At the HSE06 level, an O vacancy near the interface of amorphous Al2O3 on amorphous InGaZn4O7 (5.0 Å into the amorphous InGaZn4O7 from interface 1, at a site bonded to 1 Ga + 3 Zn) (remark: one site in one model; a metastable level; includes a wider rearrangement of the stack; this method missed its lab check; includes rebonding) shows a vertical transition level relative to the a-InGaZn4O7 valence band maximum, q = +1 → 0 of 2.44 eV, a Franck-Condon relaxation energy in charge state 0 after the vertical transition from +1 of 1.24 eV, a vertical transition level relative to the a-InGaZn4O7 valence band maximum, q = 0 → +1 of 0.07 eV, a Franck-Condon relaxation energy in charge state +1 after the vertical transition from 0 of 1.13 eV and a 1D configuration coordinate offset ΔQ, charge states +1/0 of 9.1 amu^½ Å.